crystal  case  theory  remark  result
OH- and H-passivated Ge(100)-2×1 (one of each per dimer, OH lining one side of the row and H the other)  surface O atom (bonded to H, and to B of the adsorbate; donating an H bond to O; 0.5 Å above the adsorbate-free surface's top heavy atom) beside reacted BCl3 (split into BCl2HO (with OH from the slab, with no bond to the surface) and Cl (on Ge)), 0.78 nm⁻² coverage  PBEsol ΔSCF on r²SCAN+rVV10 geometries  its lab check passed, but had no case like this; other products may be lower  core-level O 1s binding energy (from the vacuum level of the adsorbate-free surface, calibrated to one measured line) 536.93 eV
bare (010)-oriented β-Ga$_2$O$_3$ surface  surface O atom (bonded to 2 Ga, and to Hf of the adsorbate; 0.1 Å below the adsorbate-free surface's top heavy atom) beside intact adsorbed HfCl4, 0.73 nm⁻² coverage  HSE06 ΔSCF on r²SCAN+rVV10 geometries  its lab check passed, but had no case like this; the surface is metastable, as it has a lower form; at best metastable, as a reacted form is lower; a bond of the surface opens  core-level O 1s binding energy (from the vacuum level of the adsorbate-free surface, calibrated to one measured line) 536.78 eV; core-level O 1s binding-energy shift (relative to the substrate's own line) 0.48 eV